Relaxed structures from a DFT study of these cases:
- a regular As-As bond with added O near the interface of Al2O3 on As-terminated GaAs(001)
- a regular As-As bond near the interface of Al2O3 on As-terminated GaAs(001)

They can include metastable forms and reference structures, such as a clean host or a free molecule. Learned potentials proposed many of the starting structures, and made any amorphous part.

A periodic cell (Al56As56Ga48H4O79), relaxed in r2SCAN:
243
Lattice="11.3358 0 0 0 11.3358 0 -0.0883 -0.3394 31.3893" pbc="T T T"
As 9.618 3.459 0.05
As 3.625 3.534 0.27
As 1.11 6.529 0.276
As 7.518 7.287 0.338
As 0.857 0.394 0.387
H 0.039 5.47 0.485
As 10.307 10.016 0.565
As 4.833 10.139 0.743
As 6.537 0.576 0.937
Ga 8.545 5.256 1.405
Ga 11.132 2.502 1.639
Ga 2.673 5.257 1.704
Ga 5.344 2.661 1.77
Ga 0.005 8.047 1.82
Ga 5.863 8.155 1.886
Ga 2.727 10.998 1.895
Ga 8.541 10.92 2.09
As 7.037 3.952 3.017
As 4.195 6.724 3.065
As 9.802 6.656 3.131
As 1.28 3.833 3.167
As 4.084 1.144 3.299
As 9.896 1.144 3.306
As 1.401 9.467 3.258
As 7.104 9.516 3.465
Ga 5.603 5.303 4.505
Ga 8.361 2.547 4.589
Ga 11.224 5.27 4.574
Ga 2.815 8.049 4.628
Ga 11.29 10.948 4.639
Ga 2.662 2.516 4.698
Ga 8.503 8.013 4.728
Ga 5.556 11.008 4.681
As 6.997 1.097 6.041
As 4.175 3.927 6.006
As 9.797 3.901 6.046
As 1.341 6.662 6.015
As 1.311 1.03 6.093
As 6.973 6.654 6.057
As 4.151 9.533 6.056
As 9.892 9.52 6.063
Ga 5.558 2.497 7.445
Ga 8.421 10.956 7.424
Ga 11.197 2.448 7.463
Ga 2.752 5.291 7.463
Ga 8.384 5.27 7.494
Ga 5.571 8.108 7.456
Ga 11.298 8.099 7.459
Ga 2.732 10.946 7.493
As 6.982 9.551 8.837
As 9.801 1.022 8.89
As 4.151 1.067 8.862
As 1.309 3.867 8.855
As 6.963 3.864 8.913
As 4.161 6.697 8.901
As 9.819 6.721 8.856
As 1.341 9.501 8.914
Ga 8.361 2.419 10.311
Ga 2.727 2.474 10.292
Ga 5.558 5.28 10.346
Ga 11.217 5.285 10.257
Ga 2.767 8.105 10.345
Ga 8.367 8.117 10.259
Ga 11.215 10.908 10.29
Ga 5.575 10.983 10.255
As 1.329 0.997 11.652
As 9.759 3.899 11.661
As 1.313 6.654 11.703
As 6.988 6.715 11.743
As 9.721 9.529 11.699
As 4.229 9.552 11.706
As 6.934 1.025 11.751
As 4.144 3.861 11.772
Ga 11.189 2.43 12.955
Ga 11.141 8.053 13.012
Ga 2.806 10.972 13.086
Ga 5.539 2.428 13.228
Ga 2.72 5.279 13.197
Ga 8.346 5.253 13.18
Ga 5.656 8.193 13.185
Ga 8.304 10.912 13.184
As 1.213 9.567 14.261
As 9.668 1.181 14.391
As 1.304 3.664 14.432
As 9.872 6.594 14.559
As 4.152 6.863 14.567
As 4.183 0.956 14.671
As 6.887 3.905 14.672
As 7.004 9.524 14.793
Ga 11.208 -0.152 15.609
Ga 2.414 8.111 15.831
Ga 11.15 4.919 15.871
Ga 2.678 2.335 16.04
Ga 8.41 2.513 16.051
Ga 5.354 5.315 16.051
Ga 8.546 8.001 16.056
Ga 5.559 10.994 16.305
As 1.781 5.925 16.982
As 10.312 9.512 17.101
As 1.239 0.713 17.437
As 3.578 4.258 17.439
As 10.046 3.547 17.485
As 7.031 6.633 17.523
As 7.125 1.054 17.563
As 1.488 9.529 17.667
O 4.538 10.28 17.655
H 6.072 2.13 17.827
H 1.317 6.259 18.386
Al 8.714 5.215 18.614
Al 10.124 9.912 19.449
Al 4.42 10.363 19.354
O 9.768 6.145 19.677
Al 6.445 7.471 19.72
O 10.915 8.383 20.009
O 5.141 8.794 19.997
O 8.495 10.23 20.011
O 5.454 0.378 20.094
O 2.777 10.512 20.125
O 2.792 2.055 20.239
O 8.233 4.377 20.187
O 2.331 7.512 20.203
Al 1.31 9.147 20.193
Al 7.349 0.179 20.306
Al 1.565 0.638 20.43
O 5.528 3.302 20.432
O 0.131 10.737 20.413
O 5.199 6.312 20.454
O 8.322 1.656 20.592
Al 4.506 1.831 20.578
O 0.331 2.033 20.64
O 0.415 4.696 20.62
Al 4.018 7.624 20.688
Al 7.288 3.106 20.836
O 2.905 4.736 20.821
Al 1.617 5.973 20.785
O 7.801 7.827 20.784
Al 1.602 3.332 20.94
Al 9.945 4.806 20.932
Al 9.644 7.47 20.91
Al 4.654 4.758 21.147
Al 10.057 1.715 21.301
Al 7.927 9.247 21.929
O 1.194 9.142 22.039
O 9.76 3.323 22.087
O 7.296 10.933 22.116
O 9.78 6.108 22.169
O 9.663 8.959 22.161
O 1.837 0.673 22.286
O 4.452 1.73 22.348
Al 11.039 10.16 22.324
O 3.834 7.762 22.425
O 10.213 0.438 22.493
O 1.379 6.437 22.503
O 7.059 2.941 22.611
O 1.548 3.501 22.889
O 4.908 4.574 22.864
Al 3.46 0.417 23.018
Al 2.129 8.002 22.954
O 4.21 10.276 23.025
O 6.735 8.542 23.193
Al 4.992 8.827 23.284
Al 8.626 3.095 23.425
Al 5.494 2.639 23.453
Al 1.418 1.856 23.568
Al 1.366 5.12 23.689
Al 7.572 0.257 23.756
Al 9.582 5.969 23.892
O -0.053 10.349 24.148
O 8.702 1.574 24.226
O 6.071 0.967 24.369
O 8.546 4.542 24.379
Al 10.122 0.428 24.484
O 2.804 1.168 24.5
O 8.792 7.416 24.465
O 0.028 1.833 24.592
Al 4.646 5.088 24.599
O 11.148 5.407 24.636
O 2.81 5.629 24.596
O 2.111 8.518 24.634
O 8.715 10.439 24.556
Al 6.783 7.68 24.843
O 4.982 3.346 24.954
O 6.334 5.95 25.043
O 4.973 8.243 24.952
Al 9.161 8.915 25.34
Al 0.83 9.541 25.376
Al 7.55 4.909 25.85
Al 3.525 9.022 25.796
Al 5.655 0.386 25.997
O 4.297 10.611 25.966
Al 2.9 0.564 26.182
O 7.617 8.545 26.273
O 10.777 8.776 26.275
Al 0.03 2.011 26.367
Al 2.766 6.048 26.379
O 1.953 10.365 26.387
O 10.364 0.535 26.484
O 4.189 5.063 26.504
Al 10.864 5.134 26.459
O 9.042 5.646 26.622
Al 4.766 3.406 26.73
O 4.502 1.535 26.842
O 1.748 1.887 26.823
O 7.03 0.078 26.933
O 10.659 3.486 26.95
O 6.597 3.845 26.964
O 1.167 5.631 26.968
O 3.186 7.704 26.958
Al 7.75 8.417 27.998
Al 11.158 8.707 28.092
Al 10.37 0.345 28.253
O 3.788 3.165 28.429
Al 8.876 5.672 28.401
O 7.46 6.752 28.505
Al 6.977 0.152 28.648
Al 1.758 2.377 28.57
O 9.45 8.621 28.61
Al 4.476 1.409 28.748
O 11.237 1.795 28.737
Al 6.849 3.582 28.738
O 10.584 5.52 28.71
O 1.069 7.637 28.683
O 0.225 10.363 28.657
Al 2.986 7.726 28.753
O 8.519 4.033 28.878
Al 1.075 5.755 28.908
O 5.174 -0.229 28.999
O 6.269 1.942 29
O 8.846 0.046 29.101
O 2.691 0.903 29.078
Al 10.578 3.555 29.085
O 2.94 5.919 29.084
O 1.103 3.912 29.154
O 7.158 9.557 29.231
O 4.874 7.812 29.277
O 5.689 4.869 29.393
O 2.962 9.445 29.373
Al 3.93 4.503 29.637
Al 1.772 10.763 29.56
Al 6.127 6.581 29.738
Al 4.771 9.562 29.739
Al 8.852 9.765 29.936
H 6.835 0.407 30.873

A periodic cell (Al56As56Ga48H4O79, charge -2), relaxed in r2SCAN:
243
Lattice="11.3358 0 0 0 11.3358 0 -0.0883 -0.3394 31.3893" pbc="T T T"
As 9.637 3.452 0.042
As 3.636 3.55 0.261
As 1.146 6.55 0.28
As 7.5 7.254 0.324
As 0.872 0.379 0.374
H 0.075 5.488 0.479
As 10.318 10.005 0.559
As 4.842 10.127 0.73
As 6.545 0.571 0.926
Ga 8.556 5.246 1.403
Ga 11.156 2.499 1.632
Ga 2.697 5.265 1.71
Ga 5.355 2.667 1.759
Ga 0.027 8.046 1.834
Ga 5.876 8.15 1.887
Ga 2.743 10.994 1.893
Ga 8.56 10.924 2.085
As 7.056 3.946 3.025
As 4.217 6.727 3.085
As 9.818 6.654 3.135
As 1.305 3.834 3.171
As 4.106 1.145 3.298
As 9.922 1.144 3.309
As 1.424 9.471 3.275
As 7.126 9.516 3.46
Ga 5.633 5.307 4.527
Ga 8.393 2.55 4.605
Ga 11.25 5.273 4.585
Ga 2.691 2.521 4.708
Ga 8.526 8.02 4.739
Ga 2.844 8.056 4.655
Ga 5.588 11.013 4.689
Ga 11.318 10.955 4.663
As 4.204 3.93 6.025
As 1.367 6.663 6.033
As 1.347 1.04 6.114
As 7.03 1.099 6.055
As 9.831 3.907 6.064
As 7.006 6.662 6.078
As 4.193 9.54 6.076
As 9.917 9.522 6.08
Ga 5.596 2.503 7.472
Ga 11.239 2.464 7.5
Ga 2.783 5.297 7.496
Ga 8.425 5.283 7.526
Ga -0.011 8.101 7.488
Ga 5.613 8.119 7.499
Ga 2.781 10.959 7.523
Ga 8.459 10.966 7.458
As 9.846 1.032 8.918
As 4.201 1.079 8.898
As 1.353 3.875 8.902
As 7.003 3.873 8.932
As 4.189 6.709 8.928
As 9.863 6.721 8.899
As 1.377 9.512 8.919
As 7.032 9.564 8.879
Ga 8.407 2.436 10.348
Ga 11.264 5.292 10.333
Ga 8.436 8.142 10.319
Ga 11.284 10.928 10.328
Ga 5.626 10.996 10.317
Ga 2.78 2.481 10.354
Ga 5.595 5.288 10.376
Ga 2.785 8.121 10.38
As 1.402 0.99 11.714
As 9.817 3.877 11.719
As 7.014 6.741 11.746
As 9.837 9.541 11.745
As 4.223 9.583 11.727
As 7.005 1.044 11.799
As 4.191 3.88 11.82
As 1.353 6.682 11.77
Ga 11.26 2.401 13.042
Ga 8.392 5.293 13.179
Ga 11.232 8.092 13.162
Ga 5.626 8.199 13.179
Ga 8.434 10.946 13.214
Ga 2.852 10.974 13.223
Ga 5.584 2.435 13.292
Ga 2.774 5.313 13.27
As 9.835 1.115 14.523
As 1.345 3.698 14.49
As 1.306 9.581 14.486
As 9.834 6.66 14.587
As 4.151 6.923 14.637
As 6.946 3.956 14.657
As 7.023 9.553 14.657
As 4.254 0.977 14.78
Ga 11.185 5.045 15.873
Ga 11.212 11.011 15.923
Ga 8.539 2.613 15.993
Ga 2.729 2.393 16.135
Ga 5.392 5.358 16.058
Ga 8.438 8.126 16.062
Ga 2.535 8.252 16.146
Ga 5.879 11.036 16.288
As 1.815 6.017 17.028
As 10.308 9.161 17.106
As 7.329 1.202 17.503
As 10.114 3.647 17.479
As 3.628 4.334 17.472
As 6.999 6.663 17.495
As 1.423 0.696 17.58
H 6.228 2.238 17.749
O 5.38 10.117 17.757
As 2.433 9.81 18.1
H 1.254 6.184 18.425
Al 8.621 5.197 18.594
Al 10.045 9.881 19.331
Al 4.581 10.402 19.276
O 9.633 6.13 19.685
Al 6.366 7.502 19.684
O 5.635 0.483 19.979
O 10.815 8.334 19.995
O 8.481 10.225 20.038
O 5.115 8.821 20.103
Al 1.12 9.021 20.106
O 2.652 2.266 20.242
O 8.101 4.334 20.166
O 2.229 7.501 20.175
Al 7.369 0.199 20.292
Al 1.485 0.788 20.333
O 5.096 6.304 20.3
O 0.111 10.707 20.308
O 5.36 3.246 20.439
Al 4.325 1.654 20.538
O 3.308 -0.085 20.587
O 8.266 1.688 20.605
O 0.187 2.103 20.578
O 0.278 4.745 20.647
Al 3.94 7.608 20.617
Al 7.108 3.07 20.814
O 2.779 4.815 20.813
Al 1.494 6.005 20.783
O 7.726 7.831 20.767
Al 1.479 3.41 20.937
Al 9.804 4.794 20.927
Al 9.541 7.453 20.907
Al 4.542 4.761 21.075
Al 9.967 1.749 21.295
O 1.204 9.192 21.944
Al 7.893 9.261 21.877
O 9.658 3.339 22.106
O 9.629 8.953 22.15
O 7.258 10.93 22.113
O 1.574 0.689 22.226
O 9.656 6.098 22.162
Al 11.019 10.201 22.236
O 4.379 1.601 22.324
O 10.115 0.43 22.448
O 3.769 7.75 22.356
O 1.263 6.489 22.498
Al 3.271 0.206 22.582
O 6.92 2.863 22.624
O 4.832 4.891 22.764
O 1.475 3.518 22.875
Al 2.089 8.026 22.897
O 6.694 8.566 23.184
Al 4.932 8.787 23.233
O 3.981 10.17 23.258
Al 8.5 3.07 23.404
Al 1.422 1.855 23.545
Al 5.446 2.292 23.502
Al 1.307 5.138 23.644
Al 7.586 0.194 23.743
Al 9.51 5.936 23.872
O 11.262 10.348 24.076
O 8.659 1.556 24.219
Al 10.112 0.425 24.42
O 6.069 0.821 24.404
O 2.78 1.076 24.367
O 8.484 4.51 24.374
Al 4.612 5.085 24.478
O 8.737 7.382 24.466
O 0.004 1.824 24.558
O 11.084 5.384 24.605
O 2.74 5.609 24.562
O 2.026 8.447 24.6
O 8.717 10.419 24.562
O 4.944 3.32 24.816
Al 6.73 7.662 24.814
O 4.923 8.179 24.905
O 6.304 5.938 25.056
Al 9.121 8.883 25.318
Al 0.782 9.518 25.301
Al 3.477 8.988 25.708
Al 7.51 4.897 25.833
Al 5.641 0.273 26.032
Al 2.875 0.508 26.038
O 4.273 10.535 26.059
O 10.742 8.764 26.235
Al 0.029 1.984 26.32
Al 2.729 6.018 26.317
O 7.576 8.528 26.263
O 1.907 10.335 26.308
O 4.137 5.003 26.436
Al 10.834 5.09 26.395
O 10.356 0.526 26.473
Al 4.743 3.363 26.609
O 9.029 5.601 26.622
O 4.51 1.51 26.779
O 1.751 1.847 26.768
O 10.669 3.455 26.95
O 6.556 3.796 26.91
O 1.121 5.614 26.936
O 3.153 7.673 26.909
O 7.034 0.022 26.956
Al 7.74 8.401 27.985
Al 11.149 8.698 28.038
Al 10.372 0.339 28.233
O 3.752 3.122 28.387
Al 8.866 5.628 28.4
Al 1.788 2.358 28.508
O 7.462 6.734 28.503
O 1.044 7.616 28.645
O 9.449 8.608 28.585
O 0.218 10.344 28.634
Al 6.975 0.125 28.665
Al 4.463 1.374 28.682
O -0.077 1.77 28.739
Al 6.804 3.556 28.685
Al 2.966 7.707 28.696
O 10.564 5.472 28.76
O 8.465 4.003 28.867
Al 1.056 5.735 28.851
O 5.167 -0.256 28.993
O 6.245 1.915 28.978
O 2.918 5.902 29.041
O 8.855 0.035 29.103
O 2.689 0.88 29.058
Al 10.614 3.526 29.067
O 1.127 3.892 29.12
O 4.863 7.792 29.249
O 7.171 9.537 29.239
O 5.655 4.852 29.341
O 2.943 9.417 29.351
Al 1.764 10.748 29.526
Al 3.898 4.477 29.576
Al 6.11 6.554 29.711
Al 4.744 9.537 29.718
Al 8.871 9.747 29.916
H 6.847 0.401 30.862

A periodic cell (Al56As56Ga48H4O79, charge +2), relaxed in r2SCAN:
243
Lattice="11.3358 0 0 0 11.3358 0 -0.0883 -0.3394 31.3893" pbc="T T T"
As 9.616 3.474 0.057
As 3.619 3.532 0.287
As 1.108 6.54 0.282
As 7.526 7.311 0.336
As 0.858 0.409 0.391
H 0.041 5.483 0.52
As 10.311 10.033 0.575
As 4.839 10.163 0.751
As 6.545 0.598 0.937
Ga 8.559 5.286 1.405
Ga 11.146 2.527 1.635
Ga 2.686 5.28 1.703
Ga 5.357 2.682 1.773
Ga 0.018 8.075 1.824
Ga 5.877 8.186 1.889
Ga 2.736 11.027 1.9
Ga 8.553 10.951 2.092
As 7.048 3.984 3.02
As 9.816 6.688 3.14
As 4.212 6.751 3.062
As 1.294 3.862 3.171
As 4.098 1.172 3.308
As 9.911 1.177 3.308
As 1.415 9.498 3.27
As 7.118 9.548 3.469
Ga 5.622 5.341 4.503
Ga 8.38 2.585 4.58
Ga 11.244 5.305 4.569
Ga 2.843 8.079 4.621
Ga 11.307 10.988 4.639
Ga 2.68 2.554 4.696
Ga 8.521 8.054 4.728
Ga 5.576 11.043 4.677
As 7.017 1.137 6.041
As 9.816 3.939 6.045
As 4.191 3.968 6.014
As 1.367 6.699 6.014
As 1.33 1.074 6.102
As 6.992 6.696 6.065
As 4.18 9.564 6.058
As 9.903 9.571 6.069
Ga 5.581 2.539 7.432
Ga -0.007 8.15 7.43
Ga 8.44 11.014 7.428
Ga 11.213 2.496 7.459
Ga 2.773 5.334 7.463
Ga 8.415 5.317 7.482
Ga 5.607 8.16 7.462
Ga 2.761 10.98 7.471
As 9.865 6.775 8.838
As 4.185 1.089 8.852
As 9.823 1.077 8.912
As 1.32 3.915 8.869
As 6.992 3.909 8.902
As 4.176 6.76 8.906
As 1.351 9.56 8.905
As 7.02 9.605 8.867
Ga 2.727 2.466 10.242
Ga 8.462 8.187 10.242
Ga 8.387 2.49 10.312
Ga 5.596 5.341 10.302
Ga 11.244 5.362 10.259
Ga 2.774 8.18 10.322
Ga 5.609 11.039 10.276
Ga 11.24 10.958 10.293
As 1.327 1.039 11.692
As 4.163 3.861 11.659
As 9.779 3.993 11.674
As 1.334 6.755 11.736
As 7.051 6.8 11.676
As 4.186 9.637 11.728
As 7.004 1.067 11.779
As 9.798 9.582 11.77
Ga 11.189 2.508 12.952
Ga 5.536 2.481 13.142
Ga 2.755 5.255 13.054
Ga 11.17 8.102 13.138
Ga 5.707 8.279 13.063
Ga 8.379 5.386 13.161
Ga 8.353 10.939 13.243
Ga 2.827 11.095 13.161
As 4.408 6.658 14.334
As 9.711 1.262 14.423
As 1.312 3.777 14.392
As 6.835 4.026 14.535
As 1.409 9.512 14.528
As 4.206 1.081 14.681
As 9.84 6.734 14.673
As 6.917 9.598 14.756
Ga 2.68 7.724 15.442
Ga 8.185 2.585 15.836
Ga 11.153 5.006 15.838
Ga 2.719 2.519 15.966
Ga 5.44 5.315 16.075
Ga 8.471 8.237 16.082
Ga 5.518 11.059 16.299
Ga 10.63 1.167 16.637
As 1.078 9.887 16.937
As 1.847 5.98 16.956
As 9.953 10.105 17.125
As 9.88 3.586 17.315
As 1.466 0.909 17.534
As 7.045 1.182 17.516
As 3.624 4.331 17.457
As 7.064 6.689 17.526
O 4.471 10.278 17.586
H 5.945 2.224 17.747
H 1.574 6.632 18.28
Al 8.653 5.206 18.659
Al 4.349 10.293 19.289
Al 10.051 9.882 19.499
O 9.77 6.091 19.675
Al 6.402 7.438 19.739
O 10.917 8.344 19.911
O 5.082 8.745 19.952
O 8.399 10.178 20.029
O 2.638 10.327 19.975
O 5.395 0.309 20.077
O 2.776 1.996 20.249
O 8.221 4.322 20.182
O 2.258 7.471 20.192
Al 1.249 9.086 20.316
Al 7.279 0.12 20.413
Al 1.525 0.587 20.392
O 5.509 3.265 20.432
O 0.115 10.666 20.401
O 5.153 6.279 20.451
O 8.276 1.597 20.603
Al 4.49 1.792 20.589
O 0.29 1.981 20.615
O 0.396 4.639 20.607
Al 3.963 7.59 20.683
O 2.884 4.685 20.821
Al 1.593 5.91 20.822
O 7.783 7.765 20.784
Al 7.264 3.063 20.852
Al 9.636 7.425 20.897
Al 1.58 3.272 20.963
Al 9.936 4.76 20.957
Al 4.633 4.72 21.165
Al 10.023 1.671 21.317
Al 7.896 9.181 21.952
O 9.73 3.279 22.09
O 9.657 8.927 22.097
O 1.135 9.067 22.105
O 9.773 6.076 22.169
O 7.267 10.877 22.168
O 1.826 0.612 22.257
O 4.442 1.695 22.353
O 3.784 7.722 22.419
Al 11.009 10.129 22.389
O 10.197 0.396 22.494
O 1.35 6.374 22.522
O 7.04 2.904 22.621
O 1.515 3.442 22.888
O 4.889 4.545 22.873
O 4.206 10.24 22.915
Al 3.451 0.377 23.025
Al 2.099 7.925 23.015
O 6.697 8.482 23.184
Al 4.954 8.792 23.28
Al 8.604 3.059 23.448
Al 5.479 2.596 23.474
Al 1.383 1.787 23.567
Al 1.341 5.06 23.725
Al 7.552 0.212 23.805
Al 9.565 5.94 23.907
O 8.684 1.533 24.24
O 11.265 10.323 24.183
O 6.046 0.936 24.38
O 8.519 4.516 24.376
O 8.784 7.403 24.449
O 2.771 1.111 24.493
Al 10.098 0.394 24.552
O 0.005 1.794 24.607
Al 4.627 5.056 24.613
O 2.79 5.606 24.6
O 8.704 10.391 24.571
O 11.125 5.371 24.651
O 2.087 8.49 24.667
Al 6.747 7.65 24.854
O 4.939 8.224 24.947
O 4.954 3.311 24.962
O 6.31 5.922 25.043
Al 9.139 8.87 25.378
Al 0.808 9.512 25.42
Al 3.503 9 25.827
Al 7.526 4.883 25.857
O 4.276 10.59 25.933
Al 5.632 0.361 26.016
Al 2.881 0.541 26.192
O 7.587 8.502 26.284
O 10.754 8.744 26.303
Al 0.011 1.987 26.395
Al 2.758 6.026 26.397
O 1.945 10.335 26.414
O 10.342 0.501 26.495
O 4.177 5.037 26.504
Al 10.843 5.122 26.495
O 9.01 5.632 26.615
Al 4.747 3.379 26.744
O 4.477 1.506 26.849
O 1.736 1.869 26.822
O 7.018 0.045 26.93
O 10.629 3.464 26.95
O 6.577 3.817 26.969
O 1.16 5.606 26.968
O 3.183 7.679 26.98
Al 7.72 8.392 28.016
Al 11.134 8.675 28.128
Al 10.349 0.311 28.272
O 3.772 3.144 28.436
Al 8.852 5.655 28.398
O 7.434 6.726 28.513
Al 1.749 2.361 28.573
O 9.421 8.597 28.629
Al 6.961 0.128 28.65
O 11.218 1.772 28.715
Al 6.837 3.559 28.746
O 10.57 5.51 28.664
O 1.058 7.612 28.695
O 0.208 10.336 28.673
Al 4.459 1.386 28.759
Al 2.976 7.703 28.777
O 8.509 4.012 28.875
Al 1.064 5.732 28.91
O 5.155 -0.252 28.99
O 6.254 1.918 28.997
O 8.822 0.016 29.112
O 2.675 0.885 29.082
Al 10.553 3.531 29.073
O 2.927 5.891 29.087
O 1.076 3.891 29.154
O 7.127 9.536 29.243
O 4.856 7.787 29.303
O 5.681 4.845 29.408
O 2.952 9.425 29.39
Al 3.921 4.482 29.647
Al 1.761 10.742 29.57
Al 6.113 6.559 29.757
Al 4.765 9.544 29.75
Al 8.82 9.736 29.963
H 6.833 0.431 30.871

A periodic cell (Al56As56Ga48H4O79, charge +2), relaxed in r2SCAN:
243
Lattice="11.3358 0 0 0 11.3358 0 -0.0883 -0.3394 31.3893" pbc="T T T"
As 9.606 3.481 0.056
As 3.601 3.536 0.293
As 1.092 6.548 0.277
As 7.514 7.323 0.346
As 0.847 0.426 0.386
H 0.023 5.494 0.518
As 10.306 10.049 0.587
As 4.822 10.177 0.75
As 6.529 0.609 0.933
Ga 8.546 5.297 1.408
Ga 11.128 2.547 1.644
Ga 2.67 5.296 1.699
Ga 5.341 2.692 1.776
Ga 0.005 8.088 1.823
Ga 5.856 8.202 1.891
Ga 2.717 11.044 1.9
Ga 8.532 10.968 2.091
As 7.026 4.004 3.015
As 9.796 6.708 3.135
As 4.183 6.775 3.06
As 1.271 3.889 3.167
As 4.073 1.192 3.307
As 9.88 1.199 3.304
As 1.389 9.522 3.268
As 7.093 9.57 3.467
Ga 5.594 5.364 4.495
Ga 8.352 2.609 4.582
Ga 11.221 5.331 4.569
Ga 2.812 8.108 4.622
Ga 11.273 11.013 4.633
Ga 2.651 2.579 4.69
Ga 8.496 8.074 4.722
Ga 5.548 11.065 4.675
As 6.981 1.165 6.037
As 4.157 3.999 6.001
As 9.785 3.972 6.04
As 1.328 6.736 6.014
As 1.282 1.115 6.088
As 6.959 6.724 6.053
As 4.143 9.599 6.054
As 9.868 9.597 6.061
Ga 5.539 2.57 7.425
Ga 2.745 5.375 7.45
Ga 5.569 8.188 7.45
Ga 11.283 8.184 7.436
Ga 8.4 11.035 7.419
Ga 11.178 2.539 7.465
Ga 8.378 5.346 7.472
Ga 2.711 11.027 7.451
As 4.115 1.143 8.836
As 9.796 6.819 8.84
As 9.771 1.111 8.893
As 6.947 3.948 8.888
As 1.288 3.98 8.861
As 4.146 6.792 8.9
As 1.319 9.603 8.885
As 6.964 9.638 8.855
Ga 2.703 2.56 10.25
Ga 11.208 5.429 10.248
Ga 5.516 11.062 10.236
Ga 8.313 2.503 10.294
Ga 5.566 5.378 10.307
Ga 2.749 8.231 10.304
Ga 8.37 8.21 10.258
Ga 11.199 11.004 10.262
As 1.307 1.093 11.638
As 9.735 4.016 11.605
As 6.854 1.105 11.732
As 4.15 3.942 11.709
As 6.961 6.829 11.745
As 1.295 6.852 11.712
As 4.169 9.649 11.738
As 9.745 9.615 11.713
Ga 11.139 2.538 12.887
Ga 2.73 5.402 13.037
Ga 8.363 5.373 13.12
Ga 11.188 8.244 13.134
Ga 8.222 10.948 13.101
Ga 2.813 11.139 13.11
Ga 5.478 2.519 13.224
Ga 5.613 8.299 13.191
As 9.47 1.337 14.225
As 1.33 3.845 14.246
As 1.046 10.06 14.392
As 6.874 4.038 14.593
As 9.862 6.734 14.561
As 4.171 6.82 14.553
As 4.1 1.087 14.737
As 6.956 9.615 14.788
Ga 10.94 0.279 15.699
Ga 11.234 5.068 15.697
Ga 2.507 2.549 15.941
Ga 8.253 2.545 15.901
Ga 8.518 8.123 16.047
Ga 5.397 5.305 16.067
Ga 2.705 7.65 16.241
Ga 5.528 11.079 16.294
As 1.505 9.637 16.756
As 10.315 9.62 17.009
As 10.106 3.546 17.176
As 1.897 5.616 17.219
As 0.603 1.722 17.412
As 7.066 1.184 17.545
As 3.753 4.066 17.468
As 7.144 6.574 17.522
O 4.544 10.234 17.596
H 5.991 2.246 17.777
Al 8.812 5.134 18.637
H 1.344 5.944 18.593
Al 4.415 10.274 19.297
Al 10.186 9.878 19.389
O 9.835 6.074 19.692
Al 6.47 7.413 19.73
O 8.554 10.24 19.807
O 10.993 8.333 19.933
O 5.136 8.712 19.945
O 2.692 10.343 19.963
O 5.465 0.273 20.079
O 8.336 4.236 20.136
O 2.813 1.931 20.237
O 2.331 7.475 20.194
Al 1.32 9.076 20.328
Al 7.389 0.054 20.356
O 5.565 3.234 20.43
O 0.205 10.657 20.356
Al 1.587 0.552 20.505
O 5.218 6.252 20.464
O 8.335 1.554 20.638
Al 4.545 1.752 20.57
O 0.437 4.598 20.634
O 0.355 1.943 20.7
Al 4.029 7.564 20.699
Al 7.326 3.021 20.832
O 2.931 4.653 20.801
Al 1.639 5.891 20.773
O 7.827 7.793 20.797
Al 9.691 7.427 20.887
Al 1.633 3.245 20.974
Al 9.987 4.735 20.987
Al 4.68 4.686 21.152
Al 10.069 1.637 21.348
O 9.78 3.254 22.117
O 9.697 8.882 22.118
O 1.186 9.059 22.114
Al 7.931 9.063 22.101
O 7.36 10.774 22.115
O 9.785 6.061 22.175
O 1.896 0.568 22.316
O 4.482 1.684 22.34
O 3.823 7.693 22.436
Al 11.036 10.075 22.408
O 10.247 0.342 22.501
O 1.388 6.347 22.49
O 7.083 2.901 22.606
O 1.578 3.419 22.903
O 4.917 4.506 22.87
O 4.27 10.219 22.921
Al 2.129 7.888 23.016
Al 3.534 0.365 23.065
O 6.702 8.416 23.25
Al 4.965 8.756 23.322
Al 5.51 2.618 23.444
Al 8.635 3.036 23.453
Al 1.442 1.77 23.594
Al 1.37 5.044 23.709
Al 7.582 0.175 23.757
Al 9.587 5.919 23.914
O 8.714 1.491 24.21
O -0.059 10.269 24.201
O 6.077 0.895 24.344
O 8.543 4.49 24.386
Al 10.128 0.358 24.546
O 2.838 1.113 24.518
O 8.814 7.384 24.458
O 8.713 10.345 24.549
O 0.045 1.75 24.608
Al 4.645 5.027 24.618
O 11.155 5.355 24.643
O 2.816 5.597 24.591
O 2.106 8.454 24.671
Al 6.739 7.618 24.92
O 5.004 3.287 24.962
O 4.942 8.194 24.989
O 6.326 5.889 25.062
Al 9.159 8.843 25.395
Al 0.828 9.468 25.435
Al 7.549 4.849 25.866
Al 3.507 8.99 25.854
O 4.308 10.572 25.932
Al 5.666 0.347 25.996
Al 2.915 0.52 26.208
O 7.61 8.476 26.308
O 10.77 8.716 26.325
Al 0.03 1.958 26.398
Al 2.774 6.009 26.396
O 1.983 10.3 26.409
O 10.357 0.471 26.49
O 4.184 5.004 26.497
Al 10.865 5.1 26.493
O 9.027 5.614 26.615
Al 4.771 3.353 26.745
O 4.508 1.486 26.848
O 1.756 1.837 26.828
O 7.043 0.035 26.925
O 10.645 3.441 26.927
O 6.595 3.794 26.98
O 1.179 5.586 26.969
O 3.192 7.657 26.993
Al 7.739 8.369 28.042
Al 11.146 8.654 28.148
Al 10.361 0.29 28.27
O 3.789 3.122 28.438
Al 8.868 5.632 28.397
O 7.45 6.702 28.524
Al 6.974 0.108 28.645
Al 1.766 2.341 28.576
O 11.227 1.755 28.704
O 10.586 5.486 28.658
O 1.072 7.59 28.702
O 9.435 8.579 28.652
O 0.226 10.319 28.673
Al 4.477 1.366 28.761
Al 6.852 3.538 28.758
Al 2.986 7.682 28.789
O 8.528 3.988 28.866
Al 1.079 5.711 28.915
O 5.168 -0.275 28.978
O 6.268 1.896 29.003
O 8.835 0.001 29.111
O 2.692 0.865 29.085
Al 10.564 3.511 29.082
O 2.941 5.869 29.093
O 1.087 3.869 29.154
O 7.139 9.524 29.25
O 4.867 7.772 29.307
O 5.695 4.824 29.416
O 2.958 9.408 29.393
Al 1.771 10.728 29.583
Al 3.933 4.461 29.652
Al 6.12 6.541 29.768
Al 4.771 9.53 29.755
Al 8.829 9.729 29.978
H 6.814 0.444 30.867
